## cubic tin antimonide Sn3Sb4 in P-43m, neutral Sb-on-Sn antisite defect, supercell size: 28 atoms, chemical potential limit: Sb-rich
HSE06 results
remark: doubtful: it includes the strain energy of another functional's geometry
ΔEf: 0.5 eV

## tetragonal Ba-Ir-In compound Ba3Ir4In4 in I-42m, neutral N interstitial, 33-atom host supercell, chemical potentials taken from the elemental phases
HSE06 results
remark: doubtful: it includes the strain energy of another functional's geometry
ΔEf: 0.7 eV

## monoclinic InAl7P4As4 in Pm, neutral As-on-Al antisite defect (site 7 of 7), 32-atom host supercell, chemical potentials taken from the elemental phases
PBEsol results
ΔEf: 2.2 eV

## orthorhombic magnesium zinc oxide MgZnO2 in Pmc2_1, neutral Zn self-interstitial, 32-atom host supercell, chemical potentials taken from the elemental phases
MS0 results
remark: doubtful: it includes the strain energy of another functional's geometry
ΔEf: 4.4 eV

## Na3PoF in Pm-3m, neutral Na vacancy, 40-atom cell, from the pure elements
r²SCAN results
ΔEf: 2.4 eV

## hexagonal Ta2Nb4CN5 in P-6m2, neutral Nb-on-Ta antisite defect, 48-atom host supercell, chemical potentials taken from the elemental phases
r²SCAN results
ΔEf: 0.0 eV

## monoclinic Cd2Zn3STe4 in Cm, neutral S monovacancy, 40-atom host supercell, chemical potentials taken from the elemental phases
PBEsol results
ΔEf: 2.3 eV

## trigonal InAl5N3P3 in P3m1, neutral P monovacancy (next to 1 Al and 3 In), 48-atom host supercell, chemical potentials taken from the elemental phases
r²SCAN results
ΔEf: -0.6 eV